Calculated properties

r²SCAN gives Np3Se4 (I-43d) a n(Np 6d) per atom summed over filled states of 2.0, a n(Np 5f) per atom summed over filled states of 4.3, a centroid of the occupied Np 5f PDOS (EF = 0) of -1.46 eV, a n(Se 4p) per atom summed over filled states of 4.4 and a centroid of the occupied Se 4p PDOS (EF = 0) of -4.36 eV.
r²SCAN gives BaSr2In4 (Immm) (remark: metallic, and in good metals electrons carry most of the heat) a B/G of 1.46, a longitudinal sound velocity vL of 3.25 km/s, a vt of 1.95 km/s, a vm of 2.15 km/s, a Debye characteristic temperature of 196 K and a minimum lattice thermal conductivity κ_min of 0.37 W/m·K.